Calculated properties

Crystal; Space group; System; Method; Remark; Result
O_i near the a-Al2O3/a-InGa3Zn2O8 interface; -; z = 2.9 Å into a-Al2O3 (z = 0 at interface 2), nearest bonded atoms 2 O at q = +2 and 3 Al at q = -2; hybrid DFT (HSE06); "one site in one model; this method missed its lab check"; isotropic O-17 hyperfine coupling constant of the atom with the largest spin density, charge state +1 -56.4 MHz
α-cristobalite SiO2(101), θ(F) = 4.9 nm⁻²; -; reaction Si* + F* + iPrOH(g) → Si(OiPr)* + HF(g) at a top Si atom (originally bonded to 3 O and 1 F), 1.63 nm² surface cell; r²SCAN+rVV10; not checked against measurements; ligand uptake energy (negative = exothermic) 0.19 eV
gas-phase dissociation In(tBu)2 → In(tBu) + tBu; -; -; r²SCAN-D4//ωB97X-D3(BJ); not checked against measurements; bond dissociation energy D_0 0.66 eV
RuSi; Pm-3m, cubic; suspended (111)-oriented film, 0.42 nm in thickness,, 5 atomic planes, top and bottom surfaces terminated by silicon; RPBE on rescaled r²SCAN geometries; this method missed its lab check on elements' work functions; work function 4.99 eV
amorphous Si3N4 film surface with NH2 and NH site densities of 4.3 and 4.3 nm⁻², respectively; -; "reaction Ru(C6H6)(chd) → Ru(C6H6)* + chd (Ru(C6H6)(chd) = (benzene)(1,3-cyclohexadiene)ruthenium) at a full inhibitor layer of acetylacetone (enol) (bound by Hacac + NH2* → C5H7O2* + NH3; 3.4 per nm²), less one molecule per cell,, 1.16 nm² supercell"; HSE06-D3(BJ)//r²SCAN+rVV10; "not checked against measurements; from a constrained structure, not a true saddle; its edge-sharing tetrahedra may be unusually reactive; one patch of a glass that a learned potential made; the slab has a lower form; the true top may be higher"; "transition-state level, with the zero of energy at the separated reactants 2.96 eV; activation barrier from the adsorbed state 3.60 eV; shift of the transition-state energy by the inhibitor, inhibited less uninhibited surface, each at its best site 1.29 eV"
layered hexagonal AlN alloyed with Ca and Si (8.33% and 8.33% of the cation sublattice, respectively), flat layers imposed; -; epitaxially strained to the (0001) plane of the wurtzite phase at +1% biaxial strain, single Al40Ca4Si4N48 SQS; r²SCAN+rVV10; -; "CN_eff(Al) 3.6; average bond length of Al 1.849 Å; CN_eff(Ca) 4.5; average bond length of Ca 2.137 Å; CN_eff(Si) 3.9; average bond length of Si 1.781 Å"
bare Ru(0001); -; "reaction MoO2Cl2 → MoO2Cl* + Cl* at a full inhibitor layer of (dimethylamino)trimethylsilane (bound by SiMe3(NMe2) → SiC5H14N* + ½ H2; 1.9 per nm²), 1.57 nm² cell"; r²SCAN+rVV10; "not checked against measurements; the inhibitors move aside, over an unknown barrier"; adsorbed-product state energy with respect to the isolated reactants -3.11 eV
TaN; P-62m, hexagonal; interstitial O (O_{i}) diffusion, O kicks out N and occupies its site en route, parallel to [001], the direction of fastest transport; PBEsol + harmonic transition-state theory on rescaled r²SCAN geometries and vibrations; "not checked against measurements; a lower path may have been missed"; "base-10 logarithm of the diffusivity D (m²/s) at 100 °C -69.5; base-10 logarithm of the diffusivity D (m²/s) at 400 °C -40.9; base-10 logarithm of the diffusivity D (m²/s) at 800 °C -27.6; activation energy for diffusion from the Arrhenius slope at 400 °C 4.77 eV; base-10 logarithm of the Arrhenius prefactor for diffusion in m²/s at 400 °C -5.2"
amorphous Ga-Zn oxide (Ga:Zn = 1:5); -; O atom (bonded to 4 Zn at 1.89 to 2.10 Å), defect-free, quenched sample 1; r²SCAN with semicore states; "such values missed their lab check; a learned potential made the glass; the sign means little, as η is near 1"; ¹⁷O NMR quadrupolar coupling parameter C_Q -2.50 MHz
Mg-substituted wurtzite ZnO (41.7% cation-site substitution); -; stress-free, Zn28Mg20O48 SQS supercell, one configuration, monodomain; r²SCAN+rVV10; not checked against measurements; "C11 207 GPa; C12 122 GPa; C13 108 GPa; C33 189 GPa; C44 44 GPa"
clean Ir(111) surface; -; MoCl5 adsorbed, 1.02 nm² supercell; r²SCAN+rVV10; -; "nearest-neighbor distance from the molecule's Mo to surface Ir 2.50 Å; nearest-neighbor distance from the molecule's Cl to surface Ir 2.39 Å; adsorption-induced elongation of the molecule's longest-stretched Mo-Cl bond 15 %; Bader charge of the adsorbate -0.53 e"
aqueous cleavage of the Si-O bond of SiF3-OH by OH⁻; -; extra explicit waters: 3, etchant: 1 M, mechanism: associative; ωB97M-V/SMD//B3LYP-D4; this method missed its lab check; "Gibbs free energy of activation ΔG‡ at 25 °C for the greatest climb from the reactants or any previously reached minimum 68.0 kJ/mol; per-bond log10 TST rate (rate in s⁻¹) for 1 M etchant at T = 25 °C 0.9"
Ce-doped tetragonal ZrO2 (P42/nmc) with 12.5% of the cation sites substituted; -; +2% biaxial strain relative to the polar phase's (111) plane, lowest-energy orientation for this phase, one Zr28Ce4O64 SQS cell; r²SCAN+rVV10; the tetragonal cell is distorted, and is tetragonal only on average; "mean net Bader charge of Ce 2.42 e; mean net Bader charge of Zr 2.69 e; mean net Bader charge of O -1.33 e"
clean Rh(111) surface; -; "C atom (in C4H9S; bonded to 2 H and 2 C; one of 2 alike) of reacted BuSH (split into C4H9S (on Rh) and H (on Rh)), areal coverage of 1.01 per square nanometer"; RPBE ΔSCF on r²SCAN+rVV10 geometries; "not checked against measurements; other products may be lower"; core-level C 1s binding-energy shift (relative to C bonded to 2 H and 2 C in gaseous BuSH, 1.52 and 1.53 Å from its heavy neighbours, after adding the adsorbate-free surface's work function) -1.26 eV
bare monoclinic HfO2(001); -; ordered monolayer of the amine C6H7N (R-NH2 → RNH2*, R = phenyl); rev-vdW-DF2; "this kind of calculation missed its lab check; at one density or more, includes a rearrangement of the surface"; packing density with the lower energy per molecule (2.53 vs. 3.79) 2.53 molecules/nm²
hydroxylated monoclinic ZrO2(-111), with 4.5 bridging OH per nm²; -; RuO4 adsorbed, 1.33 nm² cell, gas at 10 Pa; transition-state theory on HSE06-D3(BJ)//r²SCAN+rVV10; "not checked against measurements; includes a rearrangement of the surface"; log10 of the equilibrium fractional coverage by the intact molecule at 250 °C, ignoring reactions -1.5